Simulation summary

When tetragonal ruthenia (P4$_2$/mnm) (rutile-type, tension parallel to [110] (other stress components fully relaxed)) is calculated with r2SCAN (remark: run without spin, though a magnetic state lies lower at the highest stress; past the first instability in r2SCAN), the transverse strain (perpendicular to the load and to [001], at 5% tensile strain) is 0.2 %, the transverse strain (perpendicular to the load and to [001], at 6.2% tensile strain) is 0.3 %, the transverse strain (perpendicular to the load and to [001], at 7.5% tensile strain) is 0.5 %, the transverse strain (perpendicular to the load and to [001], at 8.8% tensile strain) is 0.9 % and the transverse strain (perpendicular to the load and to [001], at 9.4% tensile strain) is 1.4 %.
We ran r2SCAN on cubic trimolybdenum silicide (Pm-3n) (Cr$_3$Si structure, under uniaxial tensile stress along [100]) and found that its transverse strain (perpendicular to the load and to [010], at 15% tensile strain) is -2.8 % and its transverse strain (perpendicular to the load and to [010], at 17.5% tensile strain) is -3.2 %.
We ran r2SCAN on Os (P63/mmc) (in tension along [2-1-10], other stresses relaxed) and found that its transverse strain (perpendicular to the load and to [0001], at 1% tensile strain) is -0.2 %, its transverse strain (perpendicular to the load and to [0001], at 2.5% tensile strain) is -0.6 %, its transverse strain (perpendicular to the load and to [0001], at 5% tensile strain) is -1.2 %, its transverse strain (perpendicular to the load and to [0001], at 7.5% tensile strain) is -1.8 %, its transverse strain (perpendicular to the load and to [0001], at 10% tensile strain) is -2.5 % and its transverse strain (perpendicular to the load and to [0001], at 12.5% tensile strain) is -3.2 %.
When hexagonal zinc monoxide (P6$_3$mc) (B4 structure, compression ∥ [2-1-10], uniaxial stress state) is calculated with r2SCAN (remark: past the first instability in r2SCAN), the transverse strain (along [0001], at 14% compressive strain) is 3.1 %, the transverse strain (along [0001], at 16% compressive strain) is 3.5 %, the transverse strain (along [0001], at 18% compressive strain) is 3.7 %, the transverse strain (along [0001], at 20% compressive strain) is 4.0 %, the transverse strain (along [0001], at 22% compressive strain) is 4.3 % and the transverse strain (along [0001], at 24% compressive strain) is 4.7 %.
When cubic equiatomic cobalt-iron (Pm-3m) (under [111] uniaxial tensile stress) is calculated with PBEsol (remark: past the first instability in PBEsol), the transverse strain (perpendicular to the load and to [1-10], at 35% tensile strain) is -7.1 %.
When hexagonal tungsten(IV) sulfide (P6$_3$/mmc) (polytype 2H, tensile axis [10-10], other σ$_{ij}$ = 0) is calculated with r2SCAN+rVV10, the transverse strain (along [-12-10], at 30% tensile strain) is -4.8 %.
When hexagonal cadmium(II) selenide (P6$_3$mc) (wurtzite-type, stretched along [2-1-10] with transverse and shear stresses relaxed to zero) is calculated with r2SCAN, the transverse strain (along [0001], at 15% tensile strain) is -4.5 %, the transverse strain (along [0001], at 17.5% tensile strain) is -5.5 %, the transverse strain (along [0001], at 20% tensile strain) is -6.6 %, the transverse strain (along [0001], at 21.4% tensile strain) is -7.1 %, the transverse strain (along [0001], at 22% tensile strain) is -7.4 % and the transverse strain (along [0001], at 22.5% tensile strain) is -7.5 %.
We ran r2SCAN on cubic wolfram (Pm-3n) (A15-type, [110] tensile loading, transverse and shear stresses relaxed) and found that its transverse strain (perpendicular to the load and to [001], at 1% tensile strain) is -0.5 %, its transverse strain (perpendicular to the load and to [001], at 2.5% tensile strain) is -1.3 %, its transverse strain (perpendicular to the load and to [001], at 5% tensile strain) is -2.5 %, its transverse strain (perpendicular to the load and to [001], at 7.5% tensile strain) is -3.5 %, its transverse strain (perpendicular to the load and to [001], at 10% tensile strain) is -4.4 % and its transverse strain (perpendicular to the load and to [001], at 12.5% tensile strain) is -5.3 %.
When cubic beryllium telluride (F-43m) (under [100] uniaxial tensile stress) is calculated with r2SCAN, the transverse strain (along [010], at 15% tensile strain) is -2.8 %, the transverse strain (along [010], at 17.5% tensile strain) is -3.1 %, the transverse strain (along [010], at 20% tensile strain) is -3.3 %, the transverse strain (along [010], at 22.5% tensile strain) is -3.4 %, the transverse strain (along [010], at 25% tensile strain) is -3.5 % and the transverse strain (along [010], at 27.5% tensile strain) is -3.6 %.
When cubic zirconium(III) nitride (Fm-3m) (under [110] uniaxial tensile stress) is calculated with r2SCAN, the transverse strain (along [001], at 1% tensile strain) is -0.1 %, the transverse strain (along [001], at 2.5% tensile strain) is -0.3 %, the transverse strain (along [001], at 5% tensile strain) is -0.7 %, the transverse strain (along [001], at 7.5% tensile strain) is -1.1 %, the transverse strain (along [001], at 10% tensile strain) is -1.6 % and the transverse strain (along [001], at 12.5% tensile strain) is -2.0 %.
We ran r2SCAN on cubic scandium(III) nitride (Fm-3m) (under [110] uniaxial tensile stress) (remark: past the first instability in r2SCAN) and found that its transverse strain (perpendicular to the load and to [001], at 37.5% tensile strain) is 3.3 %.
When an ordered alloy with Sn on 1 of 16 Ge sites in germanium (Fd-3m) (electrically neutral R3m cell of Ge$_{15}$Sn, tensile test along [111], fully relaxed apart from the imposed strain) is calculated with r2SCAN, the transverse strain (perpendicular to the load and to [1-10], at 15% tensile strain) is -1.3 %, the transverse strain (perpendicular to the load and to [1-10], at 17.5% tensile strain) is -1.5 % and the transverse strain (perpendicular to the load and to [1-10], at 20% tensile strain) is -1.7 %.
We ran r2SCAN on cubic columbium carbide (Fm-3m) (under [100] uniaxial tensile stress) (remark: past the first instability in r2SCAN) and found that its transverse strain (along [010], at 7.5% tensile strain) is -1.1 %, its transverse strain (along [010], at 10% tensile strain) is -1.4 %, its transverse strain (along [010], at 12.5% tensile strain) is -1.6 %, its transverse strain (along [010], at 15% tensile strain) is -1.9 %, its transverse strain (along [010], at 17.5% tensile strain) is -2.2 % and its transverse strain (along [010], at 20% tensile strain) is -2.4 %.
We ran r2SCAN on hexagonal carborundum (P6$_3$mc) (wurtzite-type, stretched along [2-1-10] with transverse and shear stresses relaxed to zero) and found that its transverse strain (perpendicular to the load and to [0001], at 1% tensile strain) is -0.2 %, its transverse strain (perpendicular to the load and to [0001], at 2.5% tensile strain) is -0.5 %, its transverse strain (perpendicular to the load and to [0001], at 5% tensile strain) is -1.0 %, its transverse strain (perpendicular to the load and to [0001], at 7.5% tensile strain) is -1.5 %, its transverse strain (perpendicular to the load and to [0001], at 10% tensile strain) is -2.0 % and its transverse strain (perpendicular to the load and to [0001], at 12.5% tensile strain) is -2.5 %.